DFT results

compound & space group & case & method & remark & result & expt. \\
\hline
NbCr₄Ga & #216 & neutral Cr_{Ga}, 24-atom supercell, elemental reference states & PBEsol & - & formation energy 1.0 eV & - \\
Ca₂Au₃InAl₄ & #115 & Hg_{In}, 1 in every 4 substituted & PET-OMAD-S (machine-learned potential) & - & substitution energy -0.1 eV & - \\
Fe3Si & Fm-3m & - & r2SCAN & - & net magnetic moment 1.6 μB per atom & saturation moment per atom = 1.2 μB (DO3, extrapolated to 0 K) \\
BaIr & P63/mmc & - & HSE06 & - & calculated band gap 0.0 eV & - \\
SrPtZn & - & (101̄0) surface slab, approximately 12 Å thick, indexed in the ordered unit cell, with Ba on the outermost Sr sites & PBEsol & - & mean distance to the nearest neighbour 2.784 Å; height between the outermost atoms 11.85 Å; distance from a replaced site to the nearest atom of the rest of the film 3.029 Å & - \\
CaMn4Ge6 & I-42m & (001) surface, 8.7 Å film & PBEsol & - & work function 5.0 eV & - \\
Cs₂Sr₂AsBi & #99 & - & GW (G₀W₀@r²SCAN) & - & calculated widest gap near the Fermi level 1.663 eV; calculated gap between filled and empty levels 1.663 eV & - \\
HfSn₂S₂Se₄ & #12 & nanosheet, layer count 1 & LDA & - & ionization potential 6.0 eV & - \\
Pt3Pd5 & R-3m & neutral Pd vacancy (site 1 of 3), 32-atom cell & r2SCAN & - & mean outward shift of the defect site's first shell of neighbours -0.064 Å; largest shift of a host atom 0.065 Å & - \\
Sr₂PtSn₆ & #164 & (0001) surface, 18.0 Å thick film & BEEF-vdW & doubtful: it includes the strain energy of another functional's geometry & surface energy 0.6 J/m² & - \\
ordered Ga₀.₇Al₀.₃ & #12 & (100) surface, 14.8 Å thick film & PBEsol & - & work function 4.2 eV & - \\
CaB₂C₂ & #140 & (100) surface, 10.7 Å thick film & r2SCAN & - & electron affinity 3.8 eV & - \\